{"compound": "HfO2(001) (monoclinic, aminated, 3.8 bridging NH2 + 3.8 bridging OH per nm²)", "system": "F atom (in C4F5; bonded to C; F-C 1.33 Å; one of 4 alike) of reacted hexafluorobutadiene (split into C4F5 (on O) and F (on Hf)), surface coverage 0.95 nm⁻²", "method": "PBEsol ΔSCF on r2SCAN+rVV10 geometries", "remark": "its lab check passed, but had no case like this; the surface is metastable, as it has a lower form; other products may be lower", "E_B(F 1s) (adsorbate-free surface E_vac = 0, calibrated to one experimental line) [eV]": 692.37}